When K2CoI3Br (P21) is calculated with r2SCAN+U (remark: the magnetic order is undecided), the largest atomic moment is 2.58 μB, the magnetisation is 0.11 T and the lead of parallel spins over the best other order is 0.0 meV per magnetic atom.
We ran r2SCAN+rVV10 on Na2Mn3C9Cl8 (P-3m1) and found that its volume is 17.5 Å³/atom.